Compound & Symmetry & Method & Formation energy [eV/atom] \\
\hline
MgPb$_{2}$SrCl$_{8}$ & P2/m, No. 10 & r²SCAN+rVV10 & -1.94 \\
ThFr$_{3}$F$_{7}$ & Cm, No. 8 & r2SCAN meta-GGA & -3.62 \\
Al$_{3}$Cu$_{2}$Co & P4/mmm, No. 123 & r2SCAN meta-GGA & -0.35 \\
BeCs$_{2}$F$_{4}$ & Pnma, No. 62 & r2SCAN meta-GGA & -3.31 \\
In$_{2}$Zn$_{3}$Se$_{6}$ & P3m1, No. 156 & r²SCAN+rVV10 & -0.70 \\
Sr2CaReO6 & P21/c & r2SCAN meta-GGA & -2.76 \\
Rb$_{2}$CuAmCl$_{6}$ & C2/m, monoclinic & r²SCAN+rVV10 & -2.01 \\
ZnYLiP$_{2}$ & P3m1, No. 156 & r2SCAN meta-GGA & -1.11 \\
SnCrTe$_{4}$ & Imma, No. 74 & r²SCAN+rVV10 & -0.24 \\
IrZrP & P2$_{1}$/m, No. 11 & r2SCAN meta-GGA & -1.24 \\
Ga$_{2}$Co$_{2}$CaB & P4/mmm, No. 123 & r2SCAN meta-GGA & -0.34 \\
Al$_{3}$Ti$_{3}$C$_{5}$ & P6$_{3}$/mmc, No. 194 & r2SCAN meta-GGA & -0.59 \\
BaCs$_{5}$I$_{6}$ & C2/m, No. 12 & r²SCAN+rVV10 & -1.69 \\
C$_{20}$H$_{39}$N$_{5}$O$_{7}$ & P1, No. 1 & r²SCAN+rVV10 & -0.34 \\
NiCaGe & P4/nmm, No. 129 & r2SCAN meta-GGA & -0.56 \\
NH$_{4}$AlI$_{4}$ & I4$_{1}$/a, No. 88 & r²SCAN+rVV10 & -0.61 \\
RbK5I6 & C2/m & r²SCAN+rVV10 & -1.70 \\
CuCaAs$_{2}$ & Pnma, No. 62 & r2SCAN meta-GGA & -0.68 \\
Na$_{6}$Ge$_{2}$S$_{7}$ & C2/c, No. 15 & r2SCAN meta-GGA & -1.10 \\
Cd$_{3}$GeO$_{5}$ & P4/nmm, No. 129 & r2SCAN meta-GGA & -1.48 \\
AgY$_{2}$S & Cmcm, No. 63 & r2SCAN meta-GGA & -1.29 \\
Ir$_{4}$Mg$_{8}$Sr & I4/mmm, No. 139 & r2SCAN meta-GGA & -0.32 \\
EuTeO$_{4}$ & P2, No. 3 & r2SCAN meta-GGA & -1.97 \\
RbBaPuCl6 & P-31c & r²SCAN+rVV10 & -2.56 \\
UH2Br2 & C2/m, No. 12 & r²SCAN+rVV10 & -1.05 \\
U$_{3}$AgCs$_{2}$Se$_{8}$ & Cm, No. 8 & r²SCAN+rVV10 & -1.34 \\
LiAgGaF5 & C2/c & r2SCAN meta-GGA & -2.56 \\
ZrSrSb$_{2}$ & R$\bar{3}$m, No. 166 & r²SCAN+rVV10 & -1.01 \\
GaFe$_{2}$YSr$_{2}$O$_{7}$ & Cc, No. 9 & r²SCAN+U & -2.59 \\
Bi$_{2}$SrF$_{8}$ & C2/m, No. 12 & r2SCAN meta-GGA & -3.04 \\
PuNpRb$_{2}$O$_{6}$ & Fm$\bar{3}$m, No. 225 & r²SCAN+U & -2.88 \\
IrScBiO$_{6}$ & P$\bar{3}$1c, No. 163 & r2SCAN meta-GGA & -1.73 \\